Calculated properties

| Compound | Space group | Case | Functional | Density of states within about 0.4 eV of the Fermi energy [states/eV per atom] |
|---|---|---|---|---|
| InAgZr₂ | P4/mmm | Cu-for-Ag substitution, 1 in 8 | HSE06 hybrid DFT | 0.650 |
| Ga₂InTi₅ | I4/mcm | neutral In-on-Ti antisite defect (11-fold site), 32-atom cell | r2SCAN+D3(BJ)-ATM | 1.047 |